Computed values

PET-OMat-S (machine-learned potential) run on TaSiCSn (Pmm2), -1.6% biaxial strain in the (001) plane finished: energy relative to the unstrained structure = 6.488 meV atom⁻¹, avg. in-plane stress (+ = tension) = -3.843 GPa